CaF2-type NiSi2 was studied in LDA+SOC, where its density of states N(E) averaged over approximately E_F ± 0.2 eV equals 0.293 states/eV per atom and its mean magnitude of the group velocity on the Fermi surface equals 6.806 10⁵ m/s.
MoNbScV (Pm) (ε_[100] = +0.75%, uniaxial) was studied in vdW-DF-cx, where its density of states N(E) averaged over approximately E_F ± 0.2 eV equals 1.280 states/eV per atom and its mean magnitude of the group velocity on the Fermi surface equals 2.826 10⁵ m/s.
A freestanding sheet of SSe3SnTi (uniaxial strain of +1% parallel to the shortest primitive vector) was studied in DFT-r2SCAN, where its density of states N(E) averaged over approximately E_F ± 0.2 eV equals 0.179 states/eV per atom, its energy relative to the unstrained structure equals 0.422 meV atom⁻¹ and its 2D uniaxial stress σ (positive in tension) equals 0.528 N/m.
Within DFT-PBEsol, FeRu (Cm) (+1% (001) biaxial strain) (remark: doubtful) is found to have a density of states N(E) averaged over approximately E_F ± 0.2 eV of 1.451 states/eV per atom, an energy relative to the unstrained structure of 4.124 meV atom⁻¹ and a ⟨σ_∥⟩ (tension positive) of 5.569 GPa.
Within DFT-PBE, HfMoN4Nb2 (Cm) (ε_[001] = -1.5%, uniaxial) is found to have a density of states N(E) averaged over approximately E_F ± 0.2 eV of 0.323 states/eV per atom, an energy relative to the unstrained structure of 3.385 meV atom⁻¹ and a uniaxial stress σ (positive in tension) of -6.728 GPa.
Within WC, breithauptite (NiSb) (P63/mmc) is found to have a density of states N(E) averaged over approximately E_F ± 0.2 eV of 0.506 states/eV per atom and a mean magnitude of the group velocity on the Fermi surface of 6.102 10⁵ m/s.
Within DFT-PBE, monoclinic CoGe (C2/m) (+2.4% biaxial strain in the (001) plane, other dimensions held) is found to have a density of states N(E) averaged over approximately E_F ± 0.2 eV of 0.609 states/eV per atom.
Within rev-vdW-DF2, CdI2-type Br2Fe (P-3m1) is found to have a density of states N(E) averaged over approximately E_F ± 0.2 eV of 0.943 states/eV per atom, a mean magnitude of the group velocity on the Fermi surface of 1.234 10⁵ m/s, a spin polarisation in the vicinity of the Fermi level of -100 %, a Voigt–Reuss–Hill shear modulus of 12.81 GPa, a Hill Young's modulus E_H of 32.61 GPa and an elastic modulus C11 of 65.85 GPa.